one-shot HSE06 on r2SCAN+rVV10 orbitals and geometries predicts that a free-standing (001) film of 6 cation layers cut from monoclinic (P21/c) ZrO2 (with 2 × (O replaced by NH) on each face per 27 Å² cell) (remark: not checked against measurements) has a surface energy per unit area (mean of both faces, relative to the crystal and free NH3 and H2O at 0 K) of 2.65 J/m^2, an E_form referenced to monoclinic P21/c bulk and free molecular NH3 and H2O at 0 K of 739.4 meV per cation and an energy per O-to-NH exchange on the clean film by reaction with NH3 and loss of H2O (products minus reactants) of 0.982 eV. r2SCAN on r2SCAN+rVV10 geometries gives a substrate-free Hf0.5Zr0.5O2 film with a thickness of 12 cation layers, cut parallel to the (100) plane of the polar Pca21 crystal (polar axis c, Hf and Zr in alternate planes, bare) (remark: not checked against measurements) a surface energy per unit area (mean of both faces) of 1.61 J/m^2, a ΔE vs. bulk monoclinic (P21/c) of 268.0 meV per cation, an energy of the uncleaved crystal above the bulk monoclinic phase (space group P21/c) of 54.6 meV per cation and a vacuum level difference between the polar faces (positive minus negative) of -0.46 eV. LDA on r2SCAN+rVV10 geometries gives an unsupported (-101) nanosheet comprising 8 cationic layers of m-HfO2 (P21/c) (with 2 × (O replaced by 2 F) on each face per 35 Å² cell) (remark: not checked against measurements) a surface energy per unit area (mean of both faces, relative to the crystal and free HF and H2O at 0 K) of -0.41 J/m^2, an E_form referenced to monoclinic P21/c bulk and free molecular HF and H2O at 0 K of -112.3 meV per cation, a ΔE per O → 2 F exchange vs. the bare slab (HF in, H2O out, negative if favorable) of -2.304 eV and an absolute electrostatic potential energy difference between the vacuum regions on either side of the slab of 0.00 eV.